DFT results

Ti2Se (space group C2/m) by DFT (LDA) -> average DOS within approximately ±0.4 eV of the Fermi level 0.979 states/eV per atom
Fe2Ni3Pt3 (space group Pmmm, no. 47), neutral Pt_Ni (site 3 of 3), cell size N_atoms = 32 by SOGGA -> average DOS within approximately ±0.4 eV of the Fermi level 0.981 states/eV per atom, spin polarization near EF -50.92 %, total magnetic moment per cell 37.87 μ_B, highest spin moment of any atom 3.090 μ_B